Calculated properties

| Formula | Space group | System | Theory | Remark | Result |
|---|---|---|---|---|---|
| W13Cr3 | Amm2 | - | DFT (r2SCAN) | - | density of states within about 0.4 eV of the Fermi energy 0.509 states/eV per atom |
| Ag2In | Pnma | - | DFT (LDA) | doubtful: it includes the strain energy of another functional's geometry | E_form 0.0 eV atom⁻¹ |
| Li3AcBi2(11-20) | P-3m1 | 9.5 Å thick | hybrid DFT (HSE06) | - | calculated energy band gap 1.1 eV |
| beta-Ga2Se3 | - | Cu replacing Ga (site 2 of 2), site fraction 1/12 | DFT (r2SCAN) | - | substitution energy E_sub 2.2 eV |